Computed values

According to DFT (r2SCAN), the (210) surface of ZnSe in Fm-3m (ending in ZnSe over ZnSe) has a direction-averaged surface stress (tensile positive) of 0.3 N/m.

According to DFT (r2SCAN), a random solid solution of In0.25Cu1.75O in #224 (remark: The cell didn't keep the structure that is given, since its atoms lie 0.33 Å (rms) from their sites and it was strained by 4%, so its values are those of a distorted form) has a mean bond length dav(Cu–O) of 1.85 Å and a mean bond length dav(In–O) of 2.37 Å.